{"formula": "gallium nitride", "sg": "P6₃mc, No. 186", "case": "Ga-site Ca at an IDB* on the (101̄0) plane, charge state -1", "xc": "DFT (r2SCAN)", "calcium Bader net charge at the nearest site to the fault plane [e]": 1.44, "nearest-neighbour distance of Ca at the site closest to the fault plane [angstrom]": 2.197, "net atomic charge of Ca from Bader analysis, far from the fault [e]": 1.44, "Ca nearest-neighbour distance far from the fault plane [angstrom]": 2.211}
{"formula": "single Ca atom on free-standing graphene with a divacancy whose rim is decorated with one H on each of its 4 atoms", "case": "where the adatom comes to rest", "xc": "r2SCAN+rVV10", "q_Bader(Ca) [e]": 1.35, "m_Hirshfeld(Ca) [μB]": 0.00, "total spin moment M_tot [μB]": 0, "minimum Ca–C distance [angstrom]": 2.36}